gaseous SiF2Cl, name: chlorodifluorosilyl radical; ωB97X-D3(BJ); harmonic wavenumber (mode 1 of 6 in ascending order) 215 cm-1; harmonic wavenumber (mode 2 of 6 in ascending order) 263 cm-1; harmonic wavenumber (mode 3 of 6 in ascending order) 352 cm-1; harmonic wavenumber (mode 4 of 6 in ascending order) 568 cm-1; harmonic wavenumber (mode 5 of 6 in ascending order) 874 cm-1; harmonic wavenumber (mode 6 of 6 in ascending order) 943 cm-1
PtAl (P213), free-standing 1.03 nm thick (110) film, 18 atomic layers, both faces Al-terminated and cut 0.65 Å above the next Al/Pt layer; r²SCAN (remark: this method missed its lab check on elements' work functions); work function 4.67 eV
anatase polymorph of TiO$_2$ with 1 Sc and 1 Sb incorporated substitutionally at Ti sites for every 8 formula units, most stable of the configurations considered, cell and ions relaxed without stress, Cm (No. 8), a ≤ b along the ideal anatase axes; LDA (remark: the same calculation in r2SCAN+rVV10 missed its lab check; the cell is polar, so this may be a frozen ferroelectric's response); soft-mode frequency along a 57 cm-1; soft-mode frequency along b 56 cm-1; soft-mode frequency along c 328 cm-1; soft-mode share of the ionic permittivity along a 0.29; soft-mode share of the ionic permittivity along b 0.16; soft-mode share of the ionic permittivity along c 0.11
Nb-doped monoclinic Hf$_{0.5}$Zr$_{0.5}$O$_2$ (P21/c) with 12.5% of cation sites doped and charge-compensating cation vacancies on 3.12% of cation sites, zero external stress, random alloy modelled by one Zr$_{14}$Hf$_{13}$Nb$_4$O$_{64}$ SQS; LDA (remark: not checked against measurements); mean optical permittivity 5.31